Simulation summary

At the LAK on r2SCAN geometries level, an O atom (bonded to 4 Zn at 1.93 to 2.07 Å) in amorphous Ga-Zn oxide (Ga:Zn = 1:5) (defect-free, quenched sample 2) (remark: such values missed their lab check; a learned potential made the glass) shows a ¹⁷O QCC (C_Q) of -3.08 MHz.

According to ωB97M-V/SMD//B3LYP-D4, the breaking of the Si-O bond in a cluster model of SiO2, Si(OH)2F-OSiH3, on reaction with HCl in the aqueous phase (3 further explicit waters, etchant at 1 mol/L, its parts already together, a second alternative to the lowest path found, associative path) (remark: this method missed its lab check) has a Gibbs free energy of activation ΔG‡ at 25 °C for the greatest climb from the reactants or any previously reached minimum of 91.8 kJ/mol.

At the PBEsol on r2SCAN geometries level, an extra Mo atom in amorphous SiOCN with 11% H (charge +3, Fermi level at mid-gap, mean over cells' lowest sites) (remark: not checked against measurements; the glass is a bond-switching model; the glass settled further in some cells) shows a dissolution energy relative to bulk Mo of 8.27 eV and a solution energy relative to a free Mo atom of 1.16 eV.

At the r2SCAN-D4//PBE0-D3(BJ) level, the gas-phase reaction BHF2 → BHF + F (remark: not checked against measurements) shows a BDE at 298 K of 705.0 kJ/mol.

According to transition-state theory on optB88-vdW//r2SCAN+rVV10, trimethoxy(propyl)silane adsorbed on amorphous Si3N4 with 4.3×10¹⁴ cm⁻² NH2 and 4.3×10¹⁴ cm⁻² NH (lateral cell area: 1.16 nm²) (remark: not checked against measurements; one patch of a glass that a learned potential made; the slab has a lower form) has an Arrhenius activation energy E_a,des for desorption of the intact molecule, T = 250 °C of 0.98 eV, a common logarithm of k_des in s⁻¹ for the molecularly adsorbed species leaving intact at 150 °C of 7.8, a common logarithm of k_des in s⁻¹ for the molecularly adsorbed species leaving intact at 250 °C of 10.1, a common logarithm of k_des in s⁻¹ for the molecularly adsorbed species leaving intact at 350 °C of 11.6 and a common logarithm of k_des in s⁻¹ for the molecularly adsorbed species leaving intact at 450 °C of 12.7.

At the GGA-PBEsol level, Hf0.5Zr0.5O2 (polar orthorhombic, No. 29) doped with La and Nb on 12.5% and 12.5% of the cation sites respectively (zero stress, one Hf12Zr12La4Nb4O64 SQS supercell, coherent switching path through the t-phase) (remark: the same calculation in r2SCAN+rVV10 missed its lab check; real films switch at far lower fields) shows an intrinsic coercive field from the maximum slope of the switching path, forward of 5.7 MV/cm and an intrinsic coercive field from max. dE/dP along the path, backward switching of 8.7 MV/cm.

According to scalar-relativistic CCSD(T), the sulfur–thallium neutral-atom pair in isolation (lowest electronic state found, classical scattering, repulsive part of the potential, vs. center-of-mass energy) (remark: not checked against measurements) has a momentum-transport cross section for collisions at 100 eV of 4.35 Å², a momentum-transport cross section for collisions at 300 eV of 2.70 Å² and a momentum-transport cross section for collisions at 1000 eV of 1.47 Å².

According to r2SCAN-D4//ωB97X-D3(BJ), the gas-phase dissociative electron attachment e⁻ + Ir(MeCp)(chd) → Ir(MeCp)⁻ + chd (chd: 1,3-cyclohexadiene) (remark: not checked against measurements) has a minimum energy thermochemically required for the reaction at 0 K of 3.67 eV.

At the HSE06 on r2SCAN geometries level, an O atom (bonded to 2 In and 2 Zn; 3.67 Å from the defect) at interstitial H (charge +1; as a hydroxyl; nearest metals Zn at 2.3 Å, In at 2.6 Å, In at 2.8 Å, In at 2.9 Å and Zn at 3.2 Å) in amorphous In-Zn oxide (In:Zn = 1:2) (remark: such values missed their lab check; a learned potential made the glass) shows a ¹⁷O QCC (C_Q) of -1.52 MHz.

According to scalar-relativistic ωB97M-V, the boron–carbon neutral-atom pair in isolation (zero of energy at infinitely separated atoms, lowest electronic state obtained) (remark: not checked against measurements) has an E_int at R = 0.05 Å of 6367.8 eV, an E_int at R = 0.07 Å of 4098.9 eV, an E_int at R = 0.1 Å of 2491.6 eV, an E_int at R = 0.125 Å of 1783.8 eV, an E_int at R = 0.15 Å of 1331.1 eV and an E_int at R = 0.2 Å of 795.7 eV.

At the transition-state theory on optB88-vdW//r2SCAN+rVV10 level, bis(acetylacetonato)dicarbonylruthenium adsorbed on Cu2O(100) with a bridging OH density of 5.6 nm⁻², as a model of the native oxide on Cu (1.43 nm² surface unit cell, gas-phase pressure of 10 Pa) (remark: not checked against measurements) shows a lg θ_eq for molecular adsorption at 250 °C, with no reactions considered of -5.0.

At the HSE level, a Si atom (bonded to 1 H at 1.48 Å and 3 Si at 2.31 to 2.35 Å; bonded to the added H; 2.0 Å into the Si from the interface) at N on Si's site with added H (charge 0; 3.5 Å into the Si from the interface) in a stack of SiO2-on-silicon system with (001) substrate orientation (remark: one small model of the interface) shows a net charge on Si from ground-state IAO population analysis of -0.01 e.

According to rev-vdW-DF2, the band of the O-H stretch of OH bonded to Hf (one mode per cell) at the reacting site before the step O-H* + HfCl4 → O-HfCl3* + HCl on hydroxylated m-HfO2(-111) surface (OH coverage: 2.3 nm⁻² terminal, 2.3 nm⁻² bridging) (lateral cell size 1.3 nm²) (remark: such values missed their lab check in r2SCAN+rVV10) has a ν̃_harm of 3684 1/cm.

According to r2SCAN with HSE06 band edges, Se on a lattice site in cubic diamond (carbon) (optimal growth conditions for doping, Se at 0 eV and C at 0.12 eV on a chemical-potential scale where the pure elements are 0) (remark: not converged with the cell's size; not checked against measurements) has a ΔE_f(q = +1) with the Fermi energy at the VBM of 10.89 eV, a ΔE_f(q = 0) with the Fermi energy at the VBM of 14.81 eV and a ΔE_f(q = -1) with the Fermi energy at the VBM of 19.80 eV.

At the LAK on r2SCAN geometries level, a Ga atom (neighbours O at 1.81, 1.81, 1.85 and 1.86 Å; nearest metal Zn at 2.86 Å; 4.75 Å from the defect) at an O vacancy (charge +1; the missing O was bonded to 1 Ga and 2 Zn; nearest metals Ga at 1.8 Å, Zn at 2.1 Å, Zn at 2.2 Å, Ga at 2.9 Å and Ga at 3.3 Å) in amorphous Ga-Zn oxide (Ga:Zn = 1:1) (remark: a learned potential made the glass; this form is never the stable one in HSE06) shows a s-channel spin population in the atom's projector augmented-wave sphere of 0.005 electrons, an atomic p spin population (PAW sphere) of 0.008 electrons and a d-orbital spin population in the atom's PAW sphere of 0.002 electrons.

According to r²SCAN, substitutional K on the C site in 4H-silicon carbide (P63mc) (Wyckoff 2b site, 4-fold coordinated by Si, mean neighbour distance 1.88 Å) (remark: this charge state isn't settled) has a QTAIM charge of the K atom with the defect in the +3 charge state of 0.70 e and a QTAIM charge of the K atom with the defect in the 0 charge state of 0.70 e.

According to binary-encounter-Bethe (BEB) theory on Hartree-Fock orbitals with an ωB97M-V threshold, gaseous Mo(PMe3)2 (name: bis(trimethylphosphine)molybdenum) (remark: not checked against measurements; Hartree-Fock's electronic state may differ from DFT's) has a total electron-impact ionization cross section at 8 eV of 4.05 Å², a total electron-impact ionization cross section at 10 eV of 5.76 Å², a total electron-impact ionization cross section at 12 eV of 7.60 Å², a total electron-impact ionization cross section at 15 eV of 10.6 Å², a total electron-impact ionization cross section at 20 eV of 16.9 Å² and a total electron-impact ionization cross section at 30 eV of 25.6 Å².

According to RPBE, a single Mo adatom on Mo(110) with Cu in a quarter of its top layer (remark: not checked against measurements; the added element's arrangement is assumed) has an E_a for hopping along the fast-diffusion direction of 0.999 eV and an adatom–surface atom exchange barrier, E_ex of 1.012 eV.

According to harmonic transition-state theory on optB88-vdW//rev-vdW-DF2, the reaction hfac* + H2O* → Hhfac* + OH* on Ir(211) (Hhfac: hexafluoroacetylacetone (enol), hfac: hexafluoroacetylacetonate) (remark: the same calculation in rev-vdW-DF2 missed its lab check on barriers) has a log10 of the forward reaction rate per site in s⁻¹ at unit coverages and 200 °C of 10.0, a log10 of the forward reaction rate per site in s⁻¹ at unit coverages and 300 °C of 10.1, a log10 of the forward reaction rate per site in s⁻¹ at unit coverages and 400 °C of 10.2 and a log10 k_b (s⁻¹ per site, unit coverages) at 300 °C of 9.2.

According to PBEsol ΔSCF on HSE06 geometries, a Si atom (bonded to 2 O at 1.64 to 1.65 Å and 2 Si at 2.31 to 2.33 Å; 0.9 Å into the Si0.5Ge0.5 from the interface) in a stack of SiO2 on Si0.5Ge0.5(001) strained to Si (remark: atoms' shifts narrowly missed their lab check; one small model of the interface; the alloy is an ordered stand-in; the frozen core made Si's shifts 12% too large in test molecules) has a Si 2p binding energy shift relative to the average inside the Si0.5Ge0.5 layer of 1.45 eV, an initial-state component of the silicon 2p chemical shift from the mean peak position inside the Si0.5Ge0.5 of 0.73 eV and a Si 2p final-state shift vs. the mean BE inside the Si0.5Ge0.5 layer of 0.72 eV.

At the HSE06 on r2SCAN geometries level, an O atom (neighbours Ga at 1.80 Å (which has 4 O), Zn at 1.94 Å (4 O), In at 2.22 Å (6 O); 2.55 Å from the defect) at an O vacancy holding two H (charge +1; as two H on metals; the missing O was bonded to 2 In, 1 Ga and 1 Zn; nearest metals Ga at 1.7 Å, Zn at 2.0 Å, In at 2.6 Å, In at 2.9 Å and Ga at 3.1 Å) in low-density amorphous InGaZnO4 (5.53 g/cm³) (remark: a learned potential made the glass; the structure isn't a minimum in HSE06; this form is never the stable one in HSE06) shows a s-channel spin population in the atom's projector augmented-wave sphere of 0.002 electrons and an atomic p spin population (PAW sphere) of 0.036 electrons.

At the r2SCAN+rVV10 level, a free-standing (111) film of 5 cation layers cut from cubic (fluorite, Fm-3m) CeO2 (with 5 H2O taken up on each face per 51 Å² cell) (remark: not checked against measurements) shows an energy relative to the bulk cubic (fluorite, Fm-3m) phase and free H2O at 0 K of -94.7 meV per cation.

According to rev-vdW-DF2, the reaction of Ti(N(CH3)2)2Cl2* with AlH3* to form Ti(N(CH3)2)2Cl* and AlH3Cl* on Al-terminated Al3Ti(110) (remark: this method puts whole depositions too far uphill) has a reaction energy for separately adsorbed reactants and products of 0.00 eV.

At the DD-PBE0 on r2SCAN geometries level, an excess Mo atom dissolved in porous OSG (SiCOH) at two methyl groups per three Si (q = +1, midgap Fermi level, mean over the most stable site in each supercell) (remark: not checked against measurements; the glass is a bond-switching model) shows a solution energy relative to a free Mo atom of -1.47 eV.